Calculated properties

Formula & Case & Theory & Remark & Reaction energy per H of filling the vacancy from H2 gas (negative if favourable) (charge 0 when empty and 0 when filled, Fermi level at the conduction band minimum) [eV] & Reaction energy per H of filling the vacancy from H2 gas (negative if favourable) (charge +2 when empty and 0 when filled, Fermi level at the conduction band minimum) [eV] \\
\hline
V_O(2H) in amorphous InGaZnO4 obtained with a 3 K/ps quench & mean over sites & HSE06 (relaxed in HSE06) & a learned potential made the glass; not checked against measurements & 0.21 & 0.15 \\